Computed values

## zircon-type ScPO4, -0.5% biaxial strain in the (001) plane
DFT (LDA) results
remark: doubtful
me*: 1.79 m_0

## In5GaP6 (P3m1)
DFT-PBE results
me*: 0.05 m_0